Computed values

Ti3VGeSi7 (P2), neutral Ti vacancy (next to 10 Si), 36-atom cell | MS-PBEl | density of states within about 0.4 eV of the Fermi level: 0.398 states/eV per atom